Calculated properties

harmonic transition-state theory on rev-vdW-DF2 predicts that the reaction Ru(acac)2(CO)2* → Ru(acac)2(CO)* + CO* on Ru(0001) precovered with 5.7 CO per nm² (1.59 nm² cell, acac: acetylacetonate) (remark: this method missed its lab check on clean surfaces' barriers; may be too fast, as any rise to the separated fragments isn't counted) has a log10 of the forward rate coefficient in s⁻¹ at 200 °C of 9.6, a log10 of the forward rate coefficient in s⁻¹ at 300 °C of 10.3 and a log10 of the forward rate coefficient in s⁻¹ at 400 °C of 10.7. harmonic transition-state theory on r²SCAN+rVV10//rev-vdW-DF2 predicts that MoO2F2* → MoOF2* + O* on Mo(110) precovered with 23.2 B/nm² (periodic surface cell of 1.12 square nanometres) (remark: the same calculation in rev-vdW-DF2 missed its lab check on clean surfaces' barriers; may be too fast, as any rise to the separated fragments isn't counted) has a log10 of the forward rate coefficient in s⁻¹ at 200 °C of 4.7, a log10 of the forward rate coefficient in s⁻¹ at 300 °C of 6.1, a log10 of the forward rate coefficient in s⁻¹ at 400 °C of 7.1 and a log10 of the reactive uptake coefficient per gas-surface collision at T = 300 °C of 0.0. harmonic transition-state theory on r²SCAN+rVV10//rev-vdW-DF2 gives the reaction cyclo[CCCHCH(O)CHCH]* → cyclo[CCCHCCH(O)CH]* + H* on Ir(100) (remark: the same calculation in rev-vdW-DF2 missed its lab check on barriers) a log10 of the forward rate coefficient in s⁻¹ at 200 °C of -0.4, a log10 of the forward rate coefficient in s⁻¹ at 300 °C of 2.0, a log10 of the forward rate coefficient in s⁻¹ at 400 °C of 3.7 and a log10 of the reverse rate coefficient in s⁻¹ per surface site at 300 °C, for unit coverages of the reacting species of 8.5.